Simulation summary

α-cristobalite SiO2(101) surface with 4.9 single silanol groups per nm², band of the symmetric W-F stretch of F bonded to W (one mode per cell) at the reacting site after the step O-SiMe3* + WF6 → O-WF5* + SiMe3F (earlier: SiMe3(NMe2) binds at O-H and loses NMe2 as HNMe2), 1.6 nm² cell
functional: DFT (PBEsol)
remark: such values missed their lab check in r2SCAN+rVV10; the product may have lower forms; less sure, as it couples to atoms that were held
vibrational frequency in the harmonic approximation: 716 cm⁻¹

indium monophosphide, Be-Sn pair (Be(In)–Sn(In)), charge 0, Cs symmetry, local vibrational mode: the 3rd highest of 6
functional: r2SCAN meta-GGA
vibrational frequency in the harmonic approximation: 409 cm⁻¹
harmonic mode frequency ω (64-site supercell, Brillouin zone sampled at one point): 413 cm⁻¹

gallium monoarsenide, C-Ga pair (C(As)–Ga(As)), charge +1, Cs symmetry, local vibrational mode: the highest of 3
functional: RPBE at r²SCAN's lattice
remark: the structure may be metastable in r2SCAN; the ground state's spin is unsure
harmonic mode frequency ω (64-site supercell, Brillouin zone sampled at one point): 583 cm⁻¹

uncovered (0001) face of ruthenium, band of the skeletal bend at C bonded to O, two Ru and W (the 2nd highest in wavenumber of 3 such; one mode per cell) at the reacting site before the step W(CO)5* → W(CO)4* + CO* (earlier: W(CO)6 dissociates at its bond to CO), 1.0 nm² cell
functional: rev-vdW-DF2
remark: such values missed their lab check in r2SCAN+rVV10
vibrational frequency in the harmonic approximation: 381 cm⁻¹

otherwise H-covered Si(001)-2×1, band of the symmetric Si-H stretch of SiH3 bonded to Si (one mode per cell) at the reacting site after the step SiH3Cl(g) → SiH3* + Cl* (at the two atoms of one dimer (bare Si and bare Si)), 2.4 nm² cell
functional: rev-vdW-DF2
remark: the product may have lower forms
vibrational frequency in the harmonic approximation: 2129 cm⁻¹

bare InAs(110) surface, band of the umbrella of CH3 bonded to N (mixed with the antisymmetric deformation of CH3 bonded to Si; 2 modes per cell) at the reacting site after the step SiMe3(NMe2) → SiMe3* + NMe2*, 1.6 nm² cell
functional: r²SCAN+rVV10
remark: the product may have lower forms
harmonic vibrational frequency (intensity-weighted average): 1426 cm⁻¹
harmonic frequency with H replaced by D: 1078 cm⁻¹

hydroxylated monoclinic HfO2(-111), with 2.3 terminal OH and 2.3 bridging OH per nm², band of the bend of CH bonded to two C and Ru (the 4th highest in wavenumber of 4 such; 6 modes per cell) at the reacting site after the step O-H* + Ru(EtCp)(dmpd) → O-Ru(EtCp)* + Hdmpd (dmpd = 2,4-dimethylpentadienyl), 1.3 nm² cell
functional: DFT (PBEsol)
remark: such values missed their lab check in r2SCAN+rVV10; the product may have lower forms
harmonic vibrational frequency (intensity-weighted average): 842 cm⁻¹

CuAu-type GaInAs2, Be-H pair (Be(Ga)–H(i)), In and Ga in alternate (001) planes (the real alloy is mostly random), charge 0, Cs symmetry, local vibrational mode: the 2nd highest of 6
functional: HSE06 at r²SCAN's lattice
remark: the cell may be too small
harmonic mode frequency ω (64-site supercell, Brillouin zone sampled at one point): 542 cm⁻¹

hydroxylated α-Al2O3(1-102), with 4.1 terminal OH and 4.1 bridging OH per nm², band of the rock of CH3 bonded to Si (mixed with the antisymmetric Si-C stretch of CH3 bonded to Si; the 2nd highest in wavenumber of 3 such; 2 modes per cell) at the reacting site after the step O-H* + SiMe3(NMe2) → O-SiMe3* + HNMe2, 1.2 nm² cell
functional: DFT (PBEsol)
remark: such values missed their lab check in r2SCAN+rVV10; the product may have lower forms
harmonic vibrational frequency (intensity-weighted average): 733 cm⁻¹

4H-SiC (P63mc), P on C's site next to P on Si's site, 4H polytype, charge 0, Cs symmetry, local vibrational mode: the 3rd highest of 3, mostly of atoms other than the defect's P, in a phonon gap
functional: HSE06 at r²SCAN's lattice
remark: its lab check passed, but had no case like this
vibrational frequency in the harmonic approximation: 712 cm⁻¹

a-InGaZnO4 terminated by OH at an areal density of 6.9 nm⁻², loss peak (mostly the O-H stretch of OH bonded to two Zn) in the infrared difference spectrum (after less before, reacting groups only, field normal to the surface, 20 cm-1 line width) of the step O-H* + O-ZnEt* → (O)2Zn* + C2H6 (earlier: ZnEt2 binds at O-H and loses Et as C2H6), 1.2 nm² cell
functional: r²SCAN+rVV10
remark: such values missed their lab check in r2SCAN+rVV10; one small patch, and a learned potential made the glass; the product may have lower forms
vibrational frequency in the harmonic approximation: 3759 cm⁻¹

β-Si3N4(0001) with 6.0 OH and 6.0 NH per nm², band of the rock of CH3 bonded to Si (mixed with the antisymmetric Si-C stretch of CH3 bonded to Si; the 2nd highest in wavenumber of 3 such; 2 modes per cell) at the reacting site after the step O-H* + SiMe3(NMe2) → O-SiMe3* + HNMe2, 1.5 nm² cell
functional: r²SCAN+rVV10
remark: such values missed their lab check in r2SCAN+rVV10; the product may have lower forms
harmonic vibrational frequency (intensity-weighted average): 764 cm⁻¹
harmonic frequency with H replaced by D: 623 cm⁻¹

aluminium nitride, B-N pair (B(Al)–N(i)), charge +3, Cs symmetry, local vibrational mode: the 2nd highest of 5
functional: r2SCAN meta-GGA
remark: the structure may be metastable in r2SCAN
vibrational frequency in the harmonic approximation: 1193 cm⁻¹
harmonic wavenumber ν̃ after ¹¹B → ¹⁰B isotope substitution of the defect boron atom: 1232 cm⁻¹

(0001)-oriented hexagonal La2O3 with a hydroxylated surface (OH coverage: 10.0 nm⁻²), band of the Mo-O stretch of O bonded to Mo (one mode per cell) at the reacting site after the step O-H* + MoO2Cl2 → O-MoO2Cl* + HCl, 1.2 nm² cell
functional: rev-vdW-DF2
remark: such values missed their lab check in r2SCAN+rVV10; one of several forms of this termination; the product may have lower forms
vibrational frequency in the harmonic approximation: 948 cm⁻¹

diamond(111), with one H on each top C atom, band of the umbrella of CH3 bonded to N (mixed with the antisymmetric deformation of CH3 bonded to N; 6 modes per cell) at the reacting site after the step C-H* + Hf(NMe2)4 → C-Hf(NMe2)3* + HNMe2, 0.9 nm² cell
functional: rev-vdW-DF2
remark: the product may have lower forms
harmonic vibrational frequency (intensity-weighted average): 1400 cm⁻¹

monoclinic zirconium(IV) oxide, C-C pair (C(O)–C(O)), charge +1, at a 3-fold site of O, C1 symmetry, local vibrational mode: the only one, mainly a stretch of C-C
functional: PBEsol at r²SCAN's lattice
remark: its lab check passed, but had no case like this
vibrational frequency in the harmonic approximation: 1621 cm⁻¹